Computed values

Ga1 In1 O4 Zn1 [R3m, No. 160], point defect Ce(Zn) | HSE (remark: not checked against measurements) | ZPL energy for hole capture by the +1 charge state: 2.21 eV | Franck-Condon shift d_FC for capture of a hole by a center of charge +1: 1.10 eV | ⟨ħω⟩ (h⁺ capture, initial q = +1): 69 meV | lower-bound Huang-Rhys factor for capture of a hole by the defect with charge +1: 15.9 | classical barrier ΔE_b for non-radiative hole capture in the +1 charge state: 0.28 eV | vertical emission energy for radiative hole capture by the +1 state: 1.11 eV